Within DFT-PBEsol, rock salt magnesium monosulfide [Fm-3m] is found to have a theoretical minimum direct energy gap of 3.690 eV. BS [P-3m1] was studied in PBEsol0, where its theoretical minimum direct energy gap equals 4.921 eV.